Task: estimate the rev-vdW-DF2 result for 6-atom niobium cluster on an unsupported MoS₂ monolayer with one out of 16 upper-layer S atoms missing (best structure from the search, no reaction with the substrate) (remark: the same calculation in r2SCAN+rVV10 missed its lab check; rests on an intact structure that is metastable against reacting with the surface; the program warned about an electronic state).
Answer: average binding energy per atom of the supported cluster, free-atom reference (positive = bound) 5.62 eV